Computed values

At the LAK level, Ba<sub>3</sub>Ti<sub>2</sub>SnO<sub>9</sub> (Cmmm) shows a computed E<sub>g</sub> of 2.7 eV.